DFT results

triclinic C26H38CuN4O8 (space group P1, #1) was studied in r2SCAN+rVV10 shifted to the HSE06 gap, where its optical absorption edge at 1 μm⁻¹ (direct transitions only) equals 5.04 eV, its computed absorption onset relative to the band gap equals 0.90 eV, its optical absorption edge at 10 μm⁻¹ (direct transitions only) equals 5.21 eV, its linear absorption coefficient (direct transitions, 589 nm) equals 0.00 per μm and its limiting efficiency of a 0.5-micrometre-thick solar cell based on the direct absorption spectrum equals 0.0 %. tetragonal ScPt9Sb2 (space group P4/mmm, #123) was studied in r2SCAN meta-GGA, where its absorption cross section per unit volume of a small sphere in water from 400 to 700 nm equals 8.3 μm²/μm³ and its absorption cross section per unit volume of a small sphere in water from 700 to 1350 nm equals 2.8 μm²/μm³. Within r2SCAN meta-GGA, KGaH4 (space group Pnma) is found to have an a-axis electron effective mass of 0.80 m_0, an electron effective mass along the c axis of 1.4 m_0 and an electron effective mass along b of 1.9 m_0. Within r2SCAN meta-GGA, Ta4NbW5 (space group P4/mmm) is found to have an ε_2^inter(3 eV) of 18 and an ε_2^inter(5 eV) of 23. Within r2SCAN+U shifted to the HSE06 gap, monoclinic Fe(NH3)2PO4 (space group P21/c, #14) is found to have a static refractive index n(0) of 1.70, an electronic part of the relative permittivity (ε_el) of 2.90, an index of refraction n for 589 nm light of 1.74, an optical anisotropy Δn in the long-wavelength limit of 0.038, a double refraction for 589 nm light of 0.052 and a V_d of 25. Within r2SCAN meta-GGA, orthorhombic Ni3PtGa2 (space group Cmmm, #65) is found to have a bare intraband plasma frequency ħω_p of 4.08 eV, a minimum unscreened ħω_p over polarizations of 3.37 eV, a lowest bulk plasmon energy of 17.05 eV, a localised surface plasmon Q factor (−ε_1/ε_2) for 633 nm light of 0.34, an α_s (opaque sample) of 39 % and a luminous transmittance of a 10 nm thick film of 25 %. tetragonal Ba2Ag3In4Al (space group P-4m2, #115) was studied in r2SCAN meta-GGA, where its absorption cross section per unit volume of a small sphere in water from 400 to 700 nm equals 22 μm²/μm³ and its absorption cross section per unit volume of a small sphere in water from 700 to 1350 nm equals 6.1 μm²/μm³. Within r2SCAN meta-GGA, NaCa2Si3O8(OH) (space group P-1) is found to have an electron effective mass m* of 0.49 m_0.